{"formula": "reaction MoCl₅(gas) + 5/2 HCOOH(gas) ⟶ Mo(solid) + 5/2 CO₂(gas) + 5 HCl(gas)", "xc": "rev-vdW-DF2", "remark": "this method missed its lab check, putting depositions too far uphill", "electronic reaction energy [eV]": 0.71, "reaction free energy with each gas at 1 bar (200 °C) [eV]": -2.08, "reaction free energy with each gas at 1 bar (300 °C) [eV]": -2.57, "reaction free energy with each gas at 1 bar (400 °C) [eV]": -3.05}
{"formula": "the reaction Ru(dmpd)2(g) + 28 O3(g) → Ru(s) + 14 CO2(g) + 11 H2(g) + 28 O2(g)", "case": "dmpd: 2,4-dimethylpentadienyl", "xc": "r2SCAN+rVV10//rev-vdW-DF2", "remark": "this method missed its lab check, putting depositions too far uphill", "electronic reaction energy [eV]": -103.17, "reaction free energy with each gas at 1 bar (200 °C) [eV]": -120.18, "reaction free energy with each gas at 1 bar (300 °C) [eV]": -123.42, "reaction free energy with each gas at 1 bar (400 °C) [eV]": -126.63}